Simulation summary

crystal, space group, theory, result, lab value
magnesium vanadium oxide (MgV₄O₅), P3m1, r2SCAN+U, "maximum on-site magnetic moment 2.18 μB; magnetisation μ_0M 0.00 T; lowest energy among non-FM spin configurations, referenced to FM -393 meV per magnetic atom", -
KPdCrF6, R3, "r2SCAN+U fit to orders, mean field", MFA Curie temperature from a fit to different magnetic orderings 225 K, -
CuAl2-type dimanganese boride, -, DFT (r2SCAN), density 7.17 g cm⁻³; DOS at E_F 0.37 per eV per atom, "density = 7.2 g/cm³ (CuAl2 type, directly measured, not X-ray, direct density measurement)"
molybdenum iron phosphide (MoFeP₂), P6₃/mmc, DFT (r2SCAN), net magnetic moment μ 0.00 μB/atom, -
Si₄BiAs₅, P-3m1, r2SCAN+rVV10, mean atomic volume 24.4 Å3/atom, -
lithium titanium manganese hydride (LiTiMnH₆), F-43m, hybrid DFT (HSE06), calculated minimum direct band gap 2.52 eV, -
strontium iridium technetium oxide (SrIrTcO₆), P-31c, hybrid DFT (HSE06), Heyd–Scuseria–Ernzerhof (HSE06) energy gap E_g 0.31 eV, -
Ti3P, Pm-3n, DFT (r2SCAN), compression modulus 142 GPa, -
La4310, I4/mmm, r2SCAN+U, ΔE_f -2.71 eV atom⁻¹, -
CaGeO3 perovskite, Pnma, hybrid DFT (HSE06), net magnetic moment μ 0.00 μB/atom, -
ZnSiN2, I-42d, DFT-PBE, density 4.80 g cm⁻³; signed distance to the hull of all other phases (positive above) 5 meV atom⁻¹; cohesive energy E_c 4.81 eV atom⁻¹, -
cesium iron selenide (CsFeSe₂), C2/c, hybrid DFT (HSE06), maximum on-site magnetic moment 3.68 μB; magnetisation μ_0M 0.00 T, -